DFT results

tetragonal Sc2VIr5B2 (scandium vanadium iridium boride) in P4/mbm | r2SCAN | ΔE_f -0.86 eV per atom